Task: estimate the PBEsol, from the optical spectrum result for Zr4Co2In5 (space group P2/m) (wavelength: 555, thickness: 200).
Answer: intraband plasma energy ħω_p 3.13 eV

Q: What does optB86b-vdW give for Sr2RhGa (space group R3m)?
A: The V/N is 31.9 Å3/atom.

Q: What does AMSET without the carriers' screening of phonons (r²SCAN's bands fitted to HSE06's, with spin-orbit coupling) give for Al2TeSe4 (space group I4/m)?
A: The fraction of hole scattering due to polar phonons in the pure crystal at 600 K is 97 %, the AMSET p-type PF_best/PF_worst at 600 K and the optimal doping for the best axis is 1.4, the maximum p-type power factor along the best axis at 600 K from AMSET is 5.2 μW/(cm K²), the electrical conductivity σ computed with AMSET for 10¹⁹ cm⁻³ hole doping at 600 K is 6 S/cm and the μh (p = 10¹⁹ cm⁻³, 600 K, AMSET) is 4 cm²/(V s).

Q: What does DFT-r2SCAN give for Li2TcF6 (space group P42/mnm)?
A: The modulus of elasticity in shear is 30 GPa and the elastic modulus is 76.5 GPa.